First-principles data

According to CCSD(T)//PBE0-D3(BJ), the gas-phase reaction As(NMe2)3 → As(NMe2)2 + NMe2 (remark: not checked against measurements) has a BDE at 298 K of 246.2 kJ/mol. At the PBE0-D3(BJ) level, the gas-phase reaction WF → W + F (remark: a ground state's spin is unsure) shows a BDE at 298 K of 504.7 kJ/mol and a reaction entropy change at 298 K, 1 bar of 94 J/(mol K). According to ωB97M-V//PBE0-D3(BJ), the gas-phase reaction InMe2(OCH2CF3) → InMe2 + OCH2CF3 (remark: not checked against measurements) has a BDE at 298 K of 361.5 kJ/mol, a Gibbs free energy of reaction at 298 K and 1 bar of 306 kJ/mol, a Gibbs free energy of reaction at 500 K and 1 bar of 265 kJ/mol and a Gibbs free energy of reaction at 700 K and 1 bar of 225 kJ/mol. At the r2SCAN-D4//PBE0-D3(BJ) level, the gas-phase reaction InCl2(NMe2) → InCl(NMe2) + Cl (remark: not checked against measurements) shows a BDE at 298 K of 353.8 kJ/mol.